* MgSn (Pm3̄m, cubic), cell parameters taken from InSn: LDA+SOC (remark: doubtful) mean Fermi velocity ⟨vF⟩ 11.39 10⁵ m/s